Simulation summary

Formula	Space group	Case	Theory	Result
Cs2SrZn2Se4	C2/m	-	DFT-PBEsol	direction-averaged optical dielectric constant 5.202; long-wavelength refractive index n$_∞$ averaged over polarisation directions 2.281
PtSSe	P$\bar{3}$m1, no. 164	-	vdW-DF3-opt2	cell volume per atom 19.5 Å3/atom
Ga2AlAsSe2S	Cm	-	LDA+SOC	m$_h$* (harmonic average over directions) 0.586 m₀
bulk Janus 3R-MoSSe	-	under an applied pressure of 2 GPa	r2SCAN+D3(BJ)	unit-cell parameter a 3.220 Å; c 18.41 Å; density 6.238 g/cm3; nearest-neighbor distance averaged over all atoms 2.438 Å; minimum first-shell distance around Se 2.514 Å; longest center-to-vertex distance in the Se coordination polyhedron 2.514 Å